DFT results

Within r2SCAN on r2SCAN+rVV10 geometries, a surface O atom (bonded to H, Zn and Ga; donating an H bond to F; 0.5 Å below the adsorbate-free surface's top heavy atom) beside reacted HF (split into F (on Ga) and H (on O)) on a-InGaZnO₄ with OH coverage of 6.9 nm⁻² (at a coverage of 0.86/nm²) (remark: one small patch, and a learned potential made the glass; the surface is metastable, as it has a lower form; other products may be lower) is found to have a ground-state Bader charge of O of -1.28 e and a Bader charge of O with the core hole (hole charge included) of -0.86 e.
Within transition-state theory on optB88-vdW//r2SCAN+rVV10, MoOCl4 adsorbed on a full inhibitor layer of butanal (bound by butanal → C4H7O* + ½ H2; 4.0 per nm²) on bare W(110) (1.48 nm² cell) (remark: not checked against measurements; it binds more strongly between the inhibitors; rates may be too high at low temperature; the adsorbed precursor is ionized, so this holds only at about one per cell; with estimated vibrations) is found to have an Arrhenius activation energy for molecular desorption (400 °C) of 1.19 eV, a log10 of the rate coefficient for molecular desorption in s⁻¹ at 250 °C of 5.1, a log10 of the rate coefficient for molecular desorption in s⁻¹ at 400 °C of 7.7 and a log10 of the rate coefficient for molecular desorption in s⁻¹ at 550 °C of 9.3.
a shorted capacitor of wurtzite AlN (0001) between Au(111) electrodes (8 cation planes thick, fcc Au strained to fit the film, abrupt single-domain model) was studied in RPBE on r2SCAN+rVV10 geometries (remark: the same calculation in HSE06 missed its lab check; the electrode is strained by up to 6.6%), where its EC − EF at the interface that the polarisation points away from equals 3.61 eV, its Φn (P pointing toward the interface) equals 2.55 eV, its p-type Schottky barrier with polarisation pointing away from the interface equals 0.70 eV and its hole barrier Φh at the interface with positive bound polarization charge equals 1.76 eV.
a free-standing (111) slab of polar orthorhombic (Pca21) ZrO₂ with 5 cation layers (P along c, adsorption of 1 NH₂⁻ on the P+ surface and 1 H⁺ on the P− surface per 46 Å²) was studied in r2SCAN+rVV10 (remark: not checked against measurements), where its fraction of the bulk polar displacement present at the slab centre, along the bulk polar direction equals 103 %, its magnitude of the in-plane relative cation–anion displacement in the middle of the slab equals 0.237 Å and its relative cation–anion displacement at the centre of the film (positive for cations shifted towards the positive surface) equals 0.181 Å.